First-principles data

InGaZnO$_{4}$ (amorphous, low density, 5.24 g/cm³), O atom (bonded to 1 In and 3 Zn at 1.88 to 2.17 Å), quenched structure 1, no defects | r2SCAN with semicore states (remark: such values missed their lab check; a learned potential made the glass) | quadrupole coupling C_Q of ¹⁷O: 1.40 MHz